DFT results

SiC (P63mc), 4H phase, compressed in the [2-1-10] direction, lateral and shear stresses relaxed by r²SCAN => distance between the Si-C neighbours that the load stretches most (at 10% compressive strain) 1.865 Å, distance between the Si-C neighbours that the load stretches most (at 12% compressive strain) 1.860 Å, distance between the Si-C neighbours that the load stretches most (at 14% compressive strain) 1.855 Å, distance between the Si-C neighbours that the load stretches most (at 16% compressive strain) 1.849 Å